DFT results

When triclinic AgAu3Hg4S4 (P-1) is calculated with r2SCAN (remark: doubtful: the cell and its end members may not have kept one structure), the energy of mixing from AuHgS and AgHgS in the C2/m structure is -0.231 meV/atom. When Mg2Rh3In (P4/mmm) is calculated with v2-sregTM, the density of states within about 0.4 eV of the Fermi level is 0.451 states/eV per atom. When the (110) facet of tetragonal ScHfN2 (P4/mmm) (t_film = 4.5 Å) is calculated with r2SCAN, the density of states within about 0.2 eV of the Fermi level is 0.377 states/eV per atom. We ran r2SCAN+SOC on the (100) surface of Sn2HgS3 (I4/mmm) (7.9 Å film) and found that its theoretical smallest direct gap is 1.546 eV. We ran PBEsol on the (10-10) surface of Zr3Ti3GeSi2 (P-62m) (12.2 Å film) and found that its work function is 3.70 eV. When a gadolinium-on-niobium substitution (12-fold site) in tetragonal Nb5Se4 (I4/m) (1/15 substitution) is calculated with PBEsol+U+SOC, the density of states within about 0.4 eV of the Fermi level is 0.576 states/eV per atom, the net spin moment of the cell is 7.107 μB, the largest spin moment on one atom is 6.889 μB and the largest orbital moment on one atom, in size is 0.000 μB. When the (110) facet of B1 strontium sulfide (t_film = 8.4 Å) is calculated with MS2, the ionization energy is 4.31 eV. We ran r2SCAN on the (11-20) surface of YCu3P2 (P-3m1) (3.9 Å film) and found that its electron affinity is 3.96 eV. When the (110) facet of orthorhombic Ru2Co3 (Immm) (t_film = 8.4 Å) is calculated with PBEsol, the work function is 5.11 eV. We ran r2SCAN on the (010) facet of orthorhombic Hf3Pd2NiGaAl2 (Amm2) (t_film = 6.1 Å) and found that its surface energy is 2.15 J/m². We ran HSE06 on a neutral native aluminum interstitial in tetragonal NbPd5Al (P4/mmm) (28-atom supercell) and found that its density of states within about 0.4 eV of the Fermi level is 0.449 states/eV per atom. When rhombohedral NaTl2BiI6 (R3) is calculated with DD-RSH-CAM, the theoretical widest gap near the Fermi level is 3.701 eV and the theoretical gap between filled and empty levels is 3.701 eV.